{"compound": "germanium-I", "system": "B–S complex (B_Ge–S_Ge), at the measured lattice, charge 0, spin 1/2, about Cs symmetry, nucleus: Ge with 4 Ge at 2.44 to 2.45 Å, 3.95 Å from the atom with the most spin", "method": "PBEsol on HSE06 geometries", "remark": "the isotropic part lacks core polarization", "isotropic ⁷³Ge hyperfine coupling a [MHz]": -15.6, "axial ⁷³Ge hyperfine coupling b (A∥ = a + 2b) [MHz]": -1.21}